| Compound | Space group | Method | Remark | Direct contribution to the absorption coefficient at 589 nm [per μm] | Limiting efficiency of a 0.5-micrometre-thick solar cell based on the direct absorption spectrum [%] |
|---|---|---|---|---|---|
| BiGaMg | No. 216 | r2SCAN+rVV10 shifted to the HSE06 gap | The value of refractive_index_at_long_wavelengths lies beyond what a crystal can have, so it's doubtful | 130 | 9.9 |
| Ca₄P₂Te | No. 227 | r2SCAN+rVV10 shifted to the HSE06 gap | - | 0.00 | 6.1 |
| BiCuF6 | Fm-3m | r2SCAN shifted to the HSE06 gap | - | 17 | 28.4 |
| FrUSe3 | Pm-3m | r2SCAN+rVV10 shifted to the HSE06 gap | - | 19 | 29.3 |
| BaSrAgBi | F-43m | r2SCAN shifted to the HSE06 gap + spin-orbit coupling | - | 46 | 0.7 |
| Rb₆OSI₂ | No. 225 | r2SCAN+rVV10 shifted to the HSE06 gap | - | 1.5 | 19.2 |
| C₂₀H₅F₅ | No. 2 | r2SCAN+rVV10 shifted to the HSE06 gap | - | 0.00 | 11.3 |
| Cs2HgMnBr6 | Fm-3m | r2SCAN+U+rVV10 shifted to the HSE06 gap | - | 0.97 | 8.5 |
| UAcN₃ | No. 221 | r2SCAN shifted to the HSE06 gap + spin-orbit coupling | - | 3.9 | 18.4 |
| NbMnFeSi | F-43m | r2SCAN shifted to the HSE06 gap | - | 8.6 | 13.4 |
| PdP2 | Pa-3 | r2SCAN shifted to the HSE06 gap | - | 61 | 5.1 |
| lacunar spinel Mo₄AlS₈ | No. 216 | r2SCAN shifted to the HSE06 gap | - | 9.5 | 21.3 |
| sodium polonide | No. 225 | r2SCAN+rVV10 shifted to the HSE06 gap | - | 2.8 | 22.1 |
| TlCs₂SbCl₆ | No. 225 | r2SCAN+rVV10 shifted to the HSE06 gap | - | 4.0 | 24.9 |
| Cs2AgSbI6 | Fm-3m | r2SCAN+rVV10 shifted to the HSE06 gap | - | 23 | 7.0 |
| Tl₃TaPo₄ | No. 217 | r2SCAN+rVV10 shifted to the HSE06 gap | - | 16 | 21.4 |